C3NbSiW in P3m1 by HSE => average volume per atom 12.3 Å3/atom
Cu3In in Pm-3m by MS2 => E_f -0.01 eV atom⁻¹
OS7Si4 in P1 by MS1 => calculated energy gap 3.07 eV
B4NbTi3 in Cm by r²SCAN => density of states within about 0.4 eV of the Fermi energy 0.432 states/eV per atom, highest Γ-point phonon frequency of the simulation cell 730.5 cm⁻¹, energy of mixing ΔE_mix (reference states: NbB and TiB, both in space group Cmcm) -6.625 meV/atom
ordered Sc0.25Ga0.25Al0.5N in P-42m, biaxial ε∥ = +1%, (001) plane by r²SCAN => lowest optical phonon frequency at Γ (imaginary shown as negative) 216.6 cm⁻¹, directionally averaged lattice thermal conductivity κL at 300 K 68.63 W/m-K, phonon thermal conductivity κph in the plane normal to c at 300 K 69.70 W/m-K, lattice contribution to the c-axis thermal conductivity at 300 K 66.50 W/m-K, isotropic average of the lattice thermal conductivity tensor at 300 K in the absence of isotopic disorder 70.25 W/m-K
Pd2InMg in Fm-3m by SCAN => average volume per atom 16.3 Å3/atom
PbSnSTe in P2/m by r²SCAN => highest Γ-point phonon frequency of the simulation cell 181.2 cm⁻¹
Al2BGaP4 in R3m by r²SCAN (remark: doubtful) => total (electronic + ionic) dielectric constant 10.4